Computed values

a mean-field microkinetic model on optB88-vdW//rev-vdW-DF2 (worse than guessing on published processes) run on Mo3Si film grown by thermal ALD from sequential Mo(C6H6)2 and SiH2I2 exposures, in that order, on Si-terminated Mo3Si(110), doses: 10 Pa for 2 s then 100 Pa for 10 s, with 5 s purges (remark: this model missed its lab check; the model has no sink for the precursor's carbon, so any that stays limits growth; no growth of Mo3Si, with solid SiC favoured; that may be false, as this functional puts deposition too far uphill; the lack of growth may be false, as a ligand can't leave in the model) finished: net number of Mo atoms deposited per unit area per cycle at 100 °C = 0.00 atoms/nm², net number of Si atoms deposited per unit area per cycle at 100 °C = 0.00 atoms/nm², net number of Mo atoms deposited per unit area per cycle at 200 °C = 0.00 atoms/nm², net number of Si atoms deposited per unit area per cycle at 200 °C = 0.00 atoms/nm²
a mean-field microkinetic model on r2SCAN+rVV10//rev-vdW-DF2 (worse than guessing on published processes) run on Mo thermal ALD on Mo(110) with MoOF4 as the precursor and SiH(CH3)3 as the co-reactant, doses: 10 Pa for 2 s then 100 Pa for 10 s, with 5 s purges (remark: this model missed its lab check; saturation is unsure, as dense layers rebuild the surface; no growth of Mo, with solid C favoured; that may be false, as this functional puts deposition too far uphill; not yet steady) finished: net number of Mo atoms deposited per unit area per cycle at 100 °C = 0.022 atoms/nm²
a mean-field microkinetic model on rev-vdW-DF2 (worse than guessing on published processes) run on thermal-mode ALD of MoSi2, step 1 Mo(C6H6)2, step 2 SiH4, on the Si-terminated tetragonal MoSi2(112) growth surface, doses: 10 Pa for 2 s then 100 Pa for 10 s, with 5 s purges (remark: this model missed its lab check; the model has no sink for the precursor's carbon, so any that stays limits growth; saturation is unsure, as dense layers rebuild the surface; self-limited growth) finished: net number of Mo atoms deposited per unit area per cycle at 400 °C = 2.9 atoms/nm², net number of Si atoms deposited per unit area per cycle at 400 °C = 5.7 atoms/nm²